Simulation summary

Q: What does r²SCAN give for tin-site indium (In_{Sn}) in ordered Ti2CGe0.5Sn0.5 in P-6m2 (1 out of 4)?
A: The DOS within ~0.4 eV of E_F is 0.406 states/eV per atom.